First-principles data

- amorphous HfO2 with 6.7 OH per nm², N atom (in a molecule with no bond to the surface; bonded to H and 2 C) of intact adsorbed pyrrole, coverage 0.84 per nm²: HSE06 ΔSCF on r2SCAN+rVV10 geometries (remark: not checked against measurements; one small patch, and a learned potential made the glass) core-level N 1s binding-energy shift (relative to N bonded to H and 2 C in gaseous pyrrole) -0.90 eV
- alpha-quartz SiO2 in No. 154, complex of S incorporated on the O sublattice and Mg incorporated on the Si sublattice (SO–MgSi), ground-state structure at each charge state q: DFT-HSE06 (remark: the supercell may bias an open shell's anisotropy; not checked against measurements) change in formation energy at a hydrostatic volume change of -1.5% (charge -1, Fermi level at the valence band top) 82 meV, change in formation energy at a hydrostatic volume change of +1.5% (charge -1, Fermi level at the valence band top) -81 meV, change in formation energy at -2% biaxial strain in the (001) plane (charge -1, Fermi level at the valence band top) 260 meV, change in formation energy at +2% biaxial strain in the (001) plane (charge -1, Fermi level at the valence band top) -248 meV, change in formation energy at -1% strain under uniaxial stress along [100] in the most favourable orientation (charge -1, Fermi level at the valence band top) -2 meV, change in formation energy at +1% strain under uniaxial stress along [100] in the most favourable orientation (charge -1, Fermi level at the valence band top) -111 meV
- CH3CH2I* dissociation into C2H5* + I* on the Ir(111) surface at an acac coverage of 3.1 nm⁻², 1.61 nm² cell, acac: acetylacetonate: optB88-vdW//rev-vdW-DF2 (remark: the same calculation in rev-vdW-DF2 missed its lab check on clean surfaces' barriers; the layer has a lower arrangement that the search missed; the layer rearranges into a higher form than its reference, and a lower one may exist; the search may have missed a lower arrangement of the layer; it binds differently on the clean surface; the clean surface's cell may differ in width; further bonds break past the saddle) energy of the transition state less that on the clean surface, both relative to the gas 1.54 eV